DFT results

Compound	Space group	System	Theory	Remark	Result
polar orthorhombic (Pca21) ZrO2 with La on 12.5% of the cation sites and Mo on 6.25% of the cation sites	-	stress-free, one quasi-random Zr26La4Mo2O64 cell	r2SCAN+rVV10	-	mass density ρ 6.052 g/cm³; effective polar phonon frequency 267 cm^-1
a-Co50Mo50	-	melt-quench amorphous model, starting magnetic order ferromagnetic	PBEsol	a learned potential made the glass	dens. 10.1 g/cm³
tetragonal P42/nmc Hf0.5Zr0.5O2 with Si and Ce substituting 6.25% and 6.25% of the cations, respectively	-	no applied stress, one SQS realization with cell contents Hf14Zr14Si2Ce2O64	r2SCAN+rVV10	the tetragonal cell is distorted, and is tetragonal only on average	mass density ρ 7.886 g/cm³
Ru	P63/mmc	randomly placed W atoms on Ru sites, 6.2 per 100 lattice sites	PBEsol	-	ρ_calc 13.2 g/cm³; ΔV/V0 vs. the defect-free crystal with equal site count (uncertainty ≥ 0.5 percentage points) 1.1 %
solid Pb(C12H28NP2Se2)2 (C12H28NP2Se2 has SMILES CC(C)P(=[Se])(N=P([Se-])(C(C)C)C(C)C)C(C)C)	-	4 formula units per primitive cell of the C2/c molecular crystal	rev-vdW-DF2	-	ρ_calc 1.882 g/cm³; unique-axis cell parameter 9.401 angstrom
ZrO2 (polar orthorhombic, No. 29) doped with Y and W on 6.25% and 3.12% of the cation sites respectively	-	no applied stress, one SQS realization with cell contents Zr29Y2WO64	r2SCAN+rVV10	-	mass density ρ 6.130 g/cm³; effective polar phonon frequency 299 cm^-1
Se-substituted tetragonal HfO2 (P42/nmc) with Se on 3.12% of the anion sites	-	Hf32O62Se2 supercell, cell shape and volume relaxed to zero stress	r2SCAN+rVV10	the tetragonal cell is distorted, and is tetragonal only on average	mass density ρ 10.350 g/cm³; effective polar phonon frequency 231 cm^-1
N/H anion-site codoped P21/c monoclinic HfO2 at 3.12% and 3.12% of anion sites respectively	-	Hf32O60N2H2 supercell, cell shape and volume relaxed to zero stress	r2SCAN+rVV10	-	mass density ρ 10.132 g/cm³; effective polar phonon frequency 360 cm^-1
solid Cr(C2HF2N)(CO)5 (C2HF2N has SMILES [C-]#[N+]C(F)F)	-	2 formula units per primitive cell of the P-1 molecular crystal	rev-vdW-DF2	-	ρ_calc 1.888 g/cm³; lowest optical phonon frequency at Γ 31 cm^-1
tetragonal CuAl2	I4/mcm	random distribution of Cl on the Al sublattice, Al-site fraction 18%, overall site fraction 11.9/100	PBEsol	the lattice partly rebuilt itself on relaxing; a cell changed shape, which a film might not allow	ρ_calc 4.22 g/cm³; ΔV/V0 vs. the defect-free crystal with equal site count (uncertainty ≥ 0.5 percentage points) 9.3 %
W	Im-3m	randomly placed Ge atoms on W sites, 6.0 per 100 lattice sites	PBEsol	-	ρ_calc 19.0 g/cm³; ΔV/V0 vs. the defect-free crystal with equal site count (uncertainty ≥ 0.5 percentage points) -0.4 %
solid Lu(C11H24N3)(C5H5)2 (C11H24N3 has SMILES CC(C)[N-]C(=NC(C)(C)C)NC(C)C)	-	molecular crystal, space group Pbca, 8 formula units per primitive cell, hypothetical packing copied from the Yb analogue	rev-vdW-DF2	-	ρ_calc 1.615 g/cm³; smallest lattice constant 10.796 angstrom; median of the three unit-cell edge lengths 14.815 angstrom; greatest of the three unit-cell edge lengths 25.892 angstrom
wz-GaN with a cation-site Cr concentration of 16.7%	-	no applied stress, one SQS realization with cell contents Ga40Cr8N48	r2SCAN+rVV10	-	mass density ρ 5.900 g/cm³
monoclinic (P21/c) Hf0.5Zr0.5O2 with Se on 1.56% of the anion sites	-	stress-free, one quasi-random Hf16Zr16O63Se cell	r2SCAN+rVV10	-	mass density ρ 8.051 g/cm³; effective polar phonon frequency 338 cm^-1
Rh	Fm-3m	randomly placed Mg atoms on Rh sites, 2.9 per 100 lattice sites	PBEsol	-	ρ_calc 12.4 g/cm³; ΔV/V0 vs. the defect-free crystal with equal site count (uncertainty ≥ 0.5 percentage points) 0.4 %
tetragonal (P42/nmc) ZrO2 with Mg on 6.25% of the cation sites and W on 6.25% of the cation sites	-	stress-free, one quasi-random Zr28Mg2W2O64 cell	r2SCAN+rVV10	the tetragonal cell is distorted, and is tetragonal only on average	mass density ρ 6.134 g/cm³; effective polar phonon frequency 220 cm^-1
cubic NiSi2	Fm-3m	random distribution of Al on the Si sublattice, Si-site fraction 4%, overall site fraction 2.9/100	PBEsol	-	ρ_calc 4.86 g/cm³; ΔV/V0 vs. the defect-free crystal with equal site count (uncertainty ≥ 0.5 percentage points) 0.1 %